First-principles data

PET-OMat-S (machine-learned potential) predicts that Co4 Fe8 Ni1 Pd3 (Pmm2) has a shear modulus (Hill average) of 30.84 GPa, a Young's modulus (Hill average) of 84.30 GPa, a highest zone-centre vibration of the computed cell of 269.6 cm⁻¹, a Poisson's ratio (Hill average) of 0.367, a longitudinal speed of sound in a polycrystal of 4.057 km/s and a transverse speed of sound in a polycrystal of 1.860 km/s.

MACE-MPA-0 (machine-learned potential) gives TaMnFe4 (P63mc) a shear modulus (Hill average) of 80.83 GPa, a Young's modulus (Hill average) of 203.3 GPa, an elastic constant C11 of 248.2 GPa, an elastic constant C12 of 83.38 GPa, an elastic constant C13 of 81.70 GPa and an elastic constant C33 of 267.0 GPa.

SevenNet-l3i5 (machine-learned potential) predicts that ordered Mg0.75Zn0.25Se (Pm-3m) has a shear modulus (Hill average) of 33.53 GPa, a Young's modulus (Hill average) of 86.24 GPa, an elastic constant C11 of 107.3 GPa, an elastic constant C12 of 47.15 GPa and an elastic constant C44 of 36.03 GPa.

DFT-PBE predicts that ordered Ta0.75Nb0.25P (C2) has a shear modulus (Hill average) of 121.1 GPa, a Young's modulus (Hill average) of 302.6 GPa, a highest zone-centre vibration of the computed cell of 404.8 cm⁻¹, an energy of mixing from NbP and TaP in the I41md structure of -1.259 meV/atom, a Poisson's ratio (Hill average) of 0.249 and a longitudinal speed of sound in a polycrystal of 6.045 km/s.

MACE-MPA-0 (machine-learned potential) predicts that Ag1 Br1 Cl5 Cs2 In1 (I4mm) has a shear modulus (Hill average) of 8.34 GPa, a Young's modulus (Hill average) of 22.19 GPa, a highest zone-centre vibration of the computed cell of 252.9 cm⁻¹, an energy of mixing from Cs2AgInBr6 and Cs2AgInCl6 in the Fm-3m structure of 3.008 meV/atom, a Poisson's ratio (Hill average) of 0.330 and a longitudinal speed of sound in a polycrystal of 2.893 km/s.

MACE-MPA-0 (machine-learned potential) gives As4 Ba1 Cd2 O14 Sr1 (P1) a shear modulus (Hill average) of 26.45 GPa, a Young's modulus (Hill average) of 68.81 GPa, a highest zone-centre vibration of the computed cell of 831.3 cm⁻¹, an energy of mixing from BaCdAs2O7 and SrCdAs2O7 in the P-1 structure of 3.188 meV/atom, a Poisson's ratio (Hill average) of 0.301 and a longitudinal speed of sound in a polycrystal of 4.352 km/s.

PET-OMat-S (machine-learned potential) gives N6 Ti5 V1 (C2/m) a shear modulus (Hill average) of 151.6 GPa, a Young's modulus (Hill average) of 383.4 GPa, a Poisson's ratio (Hill average) of 0.265, a longitudinal speed of sound in a polycrystal of 9.314 km/s, a transverse speed of sound in a polycrystal of 5.268 km/s and an elastic Debye temperature of 824.1 K.

PET-OMat-S (machine-learned potential) gives Cu2 Pd1 Rh3 (P-62m) a shear modulus (Hill average) of 63.87 GPa, a Young's modulus (Hill average) of 172.1 GPa, a highest zone-centre vibration of the computed cell of 227.6 cm⁻¹ and an energy of mixing from RhCu and RhPd in the P-6m2 structure of -12.17 meV/atom.

Experiment gives GaAs (F-43m) a shear modulus of 46.6 GPa, a Young's modulus of 117 GPa, a C11 of 118.77 GPa (zincblende, single crystal, 298 K, adiabatic), a C12 of 53.7 GPa (single crystal, 298 K), a C44 of 59.4 GPa (zinc blende) and a Poisson's ratio of 0.24. PET-OMat-S (machine-learned potential) gives zincblende gallium monoarsenide a shear modulus (Hill average) of 38.19 GPa, a Young's modulus (Hill average) of 94.24 GPa, an elastic constant C11 of 95.04 GPa, an elastic constant C12 of 41.01 GPa, an elastic constant C44 of 48.15 GPa and a Poisson's ratio (Hill average) of 0.234.

PET-OMAD-S (machine-learned potential) predicts that C1 Nb1 Ta1 (P3m1) has a shear modulus (Hill average) of 89.10 GPa, a Young's modulus (Hill average) of 234.2 GPa, an elastic constant C11 of 384.8 GPa, an elastic constant C12 of 109.5 GPa, an elastic constant C13 of 132.0 GPa and an elastic constant C33 of 372.8 GPa.

GFN1-xTB (tight binding) gives As2 Ga3 In1 P2 (Pm) a shear modulus (Hill average) of 31.46 GPa, a Young's modulus (Hill average) of 81.50 GPa, an energy of mixing from In2PAs and Ga2PAs in the Pmn21 structure of -124.6 meV/atom, a Poisson's ratio (Hill average) of 0.295, a Vickers hardness (empirical estimate) of 4.751 GPa and a longitudinal speed of sound in a polycrystal of 4.795 km/s.

MACE-MPA-0 (machine-learned potential) gives Ge1 O8 Si2 Sn1 (Pmmm) a shear modulus (Hill average) of 132.3 GPa, a Young's modulus (Hill average) of 330.9 GPa and a highest zone-centre vibration of the computed cell of 907.0 cm⁻¹.